monoclinic As2S5 (P21/c, No. 14), (111)-oriented surface by r2SCAN+rVV10 -> surface energy σ 0.15 J/m²
cubic Rb3Bi (Fm-3m), (331) surface by r2SCAN+rVV10 (remark: perhaps lowered by a distortion) -> surface energy σ 0.29 J/m²
trigonal Mg4CdSe5 (P3m1, No. 156), (01-11)-oriented surface by r2SCAN+rVV10 (remark: perhaps lowered by a distortion) -> surface energy σ 0.66 J/m²
ilmenite-type MgGeO3 (R-3), (0001) surface by r2SCAN+rVV10 -> surface energy σ 1.35 J/m²
orthorhombic Mn3As (Cmcm, No. 63), (110)-oriented surface by DFT-r2SCAN -> surface energy σ 0.81 J/m²
Zr4Al5 (I4/mmm), (101) surface by DFT-r2SCAN -> surface energy σ 1.81 J/m²
rhombohedral Hf2ZrCo9 (R-3m, No. 166), (10-17)-oriented surface by DFT-r2SCAN -> surface energy σ 2.50 J/m²
rhombohedral La6ZrO12 (R-3, No. 148), (10-11)-oriented surface by DFT-r2SCAN -> surface energy σ 0.59 J/m²
Mg3MnRh4 (Pmmm), (102) surface by DFT-r2SCAN -> surface energy σ 2.03 J/m²
tetragonal chalcocite (Cu2S), (101)-oriented surface by DFT-r2SCAN (remark: may be polar) -> surface energy σ 0.49 J/m²
orthorhombic SrS3 (Aea2, No. 41), (031)-oriented surface by r2SCAN+rVV10 -> surface energy σ 0.61 J/m²
monoclinic CdZn2O3 (Cc, No. 9), (010)-oriented surface by r2SCAN+rVV10 -> surface energy σ 1.24 J/m²
Rb2TiTeS2 (Cmcm), (100) surface by r2SCAN+rVV10 -> surface energy σ 0.32 J/m²
cubic In4AsP3 (P-43m, No. 215), (100)-oriented surface by DFT-r2SCAN -> surface energy σ 0.87 J/m²
tetragonal HoSc4Mg5 (P4/mmm, No. 123), (105)-oriented surface by DFT-r2SCAN -> surface energy σ 1.03 J/m²
tetragonal LaNi4As2 (P42/mnm, No. 136), (201)-oriented surface by DFT-r2SCAN -> surface energy σ 1.14 J/m²
tetragonal Mn2B (I4/mcm), (312) surface by DFT-r2SCAN -> surface energy σ 2.61 J/m²
monoclinic MoGeAs (C2/m, No. 12), (20-3)-oriented surface by DFT-r2SCAN -> surface energy σ 1.37 J/m²
monoclinic In5Te (Cm, No. 8), (310)-oriented surface by r2SCAN+rVV10 (remark: perhaps lowered by a distortion) -> surface energy σ 0.45 J/m²
MoCo3 (P-6m2), (10-13) surface by DFT-r2SCAN -> surface energy σ 2.30 J/m²
monoclinic La6FeTl2 (C2/m, No. 12), (31-1)-oriented surface, non-spin-polarized by r2SCAN+rVV10 (remark: perhaps lowered by a distortion) -> surface energy σ 0.90 J/m²
trirutile-type Bi2MgO6, (100)-oriented surface by DFT-r2SCAN -> surface energy σ 1.15 J/m²
monoclinic HfTi4N (C2/c, No. 15), (11-1)-oriented surface by DFT-PBEsol -> surface energy σ 2.30 J/m²
hexagonal Ti5CuGa3 (P63/mcm, No. 193), (10-11)-oriented surface by DFT-r2SCAN -> surface energy σ 1.89 J/m²